Simulation summary

crystal	system	theory	remark	result
the Σ5 (210)[001] symmetric tilt grain boundary in fcc Cu	pulled along its normal at 0 K with the lateral lattice held, 30-site bicrystal 3.6 Å across at its narrowest with boundaries 12 Å apart, 450 eV cutoff, strain counted from the clean bicrystal's length	r2SCAN	not fully relaxed	centre-to-nearest-nucleus radius of the biggest void at 18% elongation 2.9 Å; largest lateral slip between neighbouring atoms (at 18% strain) 0.7 Å
interstitial H at the Σ5 (310)[001] symmetric tilt grain boundary in bcc Mo	one H atom per 0.31 nm² of boundary, pulled along its normal at 0 K with the lateral lattice held, 52-site bicrystal 5.2 Å across at its narrowest with boundaries 13 Å apart, strain counted from the clean bicrystal's length	r2SCAN	not fully relaxed	centre-to-nearest-nucleus radius of the biggest void at 12% elongation 2.6 Å; largest lateral slip between neighbouring atoms (at 12% strain) 1.8 Å